Computed values

We ran LDA (VWN) on MgCaRb2Sb2 [P-4m2] and found that its computed band gap is 1.0 eV.

We ran MACE-MPA-0 (machine-learned potential) on PdRh4Sc5 [P4/mmm] and found that its shear modulus (Hill average) is 50.07 GPa, its Young's modulus (Hill average) is 132.8 GPa, its elastic constant C11 is 198.5 GPa, its elastic constant C12 is 92.30 GPa, its elastic constant C13 is 95.30 GPa and its elastic constant C33 is 182.4 GPa.

When ordered Mg0.4Zn0.6S0.6Te0.4 [R3m] is calculated with MACE-MPA-0 (machine-learned potential), the shear modulus (Hill average) is 18.32 GPa, the Young's modulus (Hill average) is 48.71 GPa, the elastic constant C11 is 75.11 GPa, the elastic constant C12 is 39.52 GPa, the elastic constant C13 is 30.35 GPa and the elastic constant C33 is 78.74 GPa.

When HgPb3Se2Te2 [Cmmm] is calculated with GGA-PBEsol, the volume is 30 Å³/atom.

We ran SevenNet-l3i5 (machine-learned potential) on In2BNP2 [Cm] and found that its energy of formation is -0.1 eV/atom.

We ran MACE-MPA-0 (machine-learned potential) on Ti4MoCo [Cmmm] (remark: without LO-TO splitting) and found that its top optical phonon is 241 cm-1.

We ran r²SCAN on GaNi8Ca3 [R3m] (at 5 gigapascals) and found that its lattice constant a is 4.869 Å, its lattice constant c is 23.93 Å, its density is 6.688 g/cm³, its mean distance to the nearest neighbour is 2.530 Å and its mean distance from the Ga site to its 16 nearest neighbours is 2.853 Å.

We ran GGA-PBEsol on ordered Ge0.75Si0.25 [C2/m] and found that its volume is 22 Å³/atom.

We ran HLE17 on ZrSrTeO6 [P312] (at 3 gigapascals) (remark: doubtful) and found that its hole mass (harmonic mean over directions) is 6.055 m_e.

We ran M11-L on ZnAuAs [P6_3mc] and found that its computed band gap is 0.0 eV.

When Al2Ru [Cmcm] is calculated with r2SCAN+SOC, the volume is 14 Å³/atom.

When CBr2OS [P2_1/c] (in the CCl2OS lattice) is calculated with r2SCAN+D3(BJ), the shear modulus (Hill average) is 9.68 GPa, the Young's modulus (Hill average) is 25.00 GPa and the Poisson's ratio (Hill average) is 0.291.